{"compound": "NaBaCoH6", "space_group": "F-43m", "system": "+1.12% shear strain between [110] and [001]", "method": "HSE06", "remark": "doubtful", "electron effective mass [electron masses]": 1.05}
{"compound": "Mg3Cd2ZnS6", "space_group": "P3m1", "method": "PBEsol", "electron effective mass [electron masses]": 0.20}
{"compound": "AsB₄NP₂", "space_group": "P3m1", "method": "r2SCAN", "remark": "doubtful: the gap is so narrow that the bands may be inverted", "electron effective mass [electron masses]": 0.27}
{"compound": "O₁₅Sb₃Sr₅Ta", "space_group": "P3m1", "method": "r2SCAN", "electron effective mass [electron masses]": 0.43}
{"compound": "potassium iridium oxide (KIrO₂)", "space_group": "P3̄m1", "method": "mBJ", "electron effective mass [electron masses]": 1.32}
{"compound": "magnesium cadmium zinc telluride (MgCd₄Zn₃Te₈)", "space_group": "P3m1", "method": "LDA", "electron effective mass [electron masses]": 0.06}
{"compound": "AsCs₂Mg₄Rb₂Sb₃", "space_group": "I4mm", "method": "HISS", "electron effective mass [electron masses]": 0.30}
{"compound": "C₅H₃BrN₂Te₂", "space_group": "P1", "system": "at 4 GPa", "method": "r²SCAN+D3(BJ)", "remark": "doubtful", "electron effective mass [electron masses]": 0.29}
{"compound": "C₇H₃F₂N", "space_group": "P2₁/m", "system": "at 3 GPa", "method": "HSE06+D3", "remark": "doubtful", "electron effective mass [electron masses]": 1.97}
{"compound": "Cl₆Cs₂NaSc double perovskite", "space_group": "Fm3̄m", "system": "on the lattice of Cs2NaTbCl6", "method": "PBEsol+SOC", "remark": "doubtful", "electron effective mass [electron masses]": 3.16}
{"compound": "AlAsSSi", "space_group": "P3m1", "system": "+1% biaxial strain in the (0001) plane, other dimensions held", "method": "r²SCAN+D3(BJ)", "electron effective mass [electron masses]": 0.55}
{"compound": "Ga₃Ge₂O₁₄Sr₃Ta", "space_group": "P321", "system": "+2% biaxial strain in the (0001) plane", "method": "HSE06", "electron effective mass [electron masses]": 0.42}
{"compound": "AlCOY", "space_group": "R3̄m", "system": "-2.4% uniaxial strain along [11-20]", "method": "PBEsol", "electron effective mass [electron masses]": 0.36}
{"compound": "C₆H₃F₃", "space_group": "C2/c", "system": "at 6 GPa", "method": "HSE06+D3(BJ)", "electron effective mass [electron masses]": 2.68}
{"compound": "ZrS3", "space_group": "Cmcm", "method": "r²SCAN+D3(BJ)", "electron effective mass [electron masses]": 0.77}
{"compound": "cesium copper phosphide (CsCu₂P)", "space_group": "I4₁/amd", "system": "at 1 GPa", "method": "WC", "electron effective mass [electron masses]": 0.36}
{"compound": "MoSSe₃W", "space_group": "P2₁/m", "method": "rev-vdW-DF2", "remark": "doubtful", "electron effective mass [electron masses]": 0.81}
{"compound": "As₂O₈PbTi", "space_group": "C2/m", "system": "+4.5% biaxial strain in the (010) plane", "method": "HSE06", "electron effective mass [electron masses]": 1.30}
{"compound": "yttrium scandium oxide (Y₃ScO₆)", "space_group": "R3", "system": "-0.8% uniaxial strain along [0001]", "method": "r²SCAN+D3(BJ)-ATM", "electron effective mass [electron masses]": 0.74}
{"compound": "C₂₂H₁₂O₄", "space_group": "P1̄", "method": "SG4", "electron effective mass [electron masses]": 2.99}
{"compound": "CdP₂Si", "space_group": "I4̄2d", "system": "+0.75% biaxial strain in the (001) plane", "method": "HSE06", "electron effective mass [electron masses]": 0.33}
{"compound": "YInPt2O7", "space_group": "Imma", "method": "HISS", "electron effective mass [electron masses]": 1.45}
{"compound": "K2NiF4-type Ca₂GeO₄", "system": "+1.5% biaxial strain in the (001) plane", "method": "LDA", "electron effective mass [electron masses]": 0.46}
{"compound": "magnesium cadmium zinc telluride (MgCd₂ZnTe₄)", "space_group": "P4̄2m", "method": "HSEsol", "electron effective mass [electron masses]": 0.12}
{"compound": "calcium zirconium tungsten oxide (CaZrWO₆)", "space_group": "P312", "method": "r2SCAN", "electron effective mass [electron masses]": 2.46}
{"compound": "Sc2CuAgO4", "space_group": "C2/m", "method": "r2SCAN", "electron effective mass [electron masses]": 0.68}
{"compound": "C2H10BN", "space_group": "P21/c", "system": "at 3 GPa", "method": "AK13", "electron effective mass [electron masses]": 1.28}
{"compound": "Kr", "space_group": "Fm-3m", "measured": "Kr (solid, Fm-3m): electron mass 0.5 m_e (from Wannier series of methyl iodide impurity, impurity absorption spectra)", "method": "HLE17", "remark": "doubtful: the result may owe much to the strain of another method's geometry", "electron effective mass [electron masses]": 0.60}
{"compound": "C₅H₁₂S₄", "space_group": "I4̄", "method": "SCAN", "electron effective mass [electron masses]": 1.64}
{"compound": "bismuth sulfide (BiS₂)", "space_group": "C2/m", "system": "-1.6% uniaxial strain along [001]", "method": "r²SCAN+D3(BJ)", "electron effective mass [electron masses]": 0.42}
{"compound": "Mg4SSe3", "space_group": "Amm2", "method": "PBEsol", "electron effective mass [electron masses]": 0.20}
{"compound": "lead cadmium fluoride (PbCdF₄)", "space_group": "P4/mmm", "method": "HSE06", "electron effective mass [electron masses]": 0.48}